## Sn₂Se [P6₃/mmc, #194]
HSE06 results
remark: doubtful
near-Fermi-level density of states (DOS, window half-width ≈ 0.2 eV): 0.414 states/eV per atom

## Zn₄Ca [I4/mmm, #139], same cell size and shape as CaAl₄
LDA results
near-Fermi-level density of states (DOS, window half-width ≈ 0.2 eV): 0.508 states/eV per atom

## Mo2W3N5 [P-6m2]
PBEsol results
near-Fermi-level density of states (DOS, window half-width ≈ 0.2 eV): 0.562 states/eV per atom

## GaNb₂SnSb₂ [P4̄m2, #115]
LDA results
near-Fermi-level density of states (DOS, window half-width ≈ 0.2 eV): 0.380 states/eV per atom

## TlAg₂BSe₄ [I4̄, #82]
LDA results
near-Fermi-level density of states (DOS, window half-width ≈ 0.2 eV): 0.074 states/eV per atom

## Fe₂BaPAs [I4mm, #107], -0.75% [100] uniaxial strain
r2SCAN+rVV10 results
near-Fermi-level density of states (DOS, window half-width ≈ 0.2 eV): 0.556 states/eV per atom
strain energy per atom: 0.496 meV per atom
applied uniaxial stress (σ > 0 for tension): -1.135 GPa

## SrZn2GaSn [Imm2]
HSE06 results
near-Fermi-level density of states (DOS, window half-width ≈ 0.2 eV): 0.199 states/eV per atom

## V₅Nb [P3̄m1, #164]
PBEsol results
near-Fermi-level density of states (DOS, window half-width ≈ 0.2 eV): 1.600 states/eV per atom
Hill shear modulus: 40.91 GPa
Hill Young's modulus E_H: 114.5 GPa
C11: 243.1 GPa
C12: 159.8 GPa
C13: 172.1 GPa

## In₄PSb₃ [R3m, #160]
HSE06 results
near-Fermi-level density of states (DOS, window half-width ≈ 0.2 eV): 0.026 states/eV per atom

## Al₂PdZr₂ [P4/mbm, #127]
r2SCAN+rVV10 results
near-Fermi-level density of states (DOS, window half-width ≈ 0.2 eV): 0.393 states/eV per atom

## CuCoW₂ [Pmm2, #25], same cell size and shape as W₂CoPt
BEEF-vdW results
near-Fermi-level density of states (DOS, window half-width ≈ 0.2 eV): 0.881 states/eV per atom
mean magnitude of the group velocity on the Fermi surface: 3.108 10⁵ m/s

## TiHf₃C₂N₂ [P6̄m2, #187]
r2SCAN results
near-Fermi-level density of states (DOS, window half-width ≈ 0.2 eV): 0.280 states/eV per atom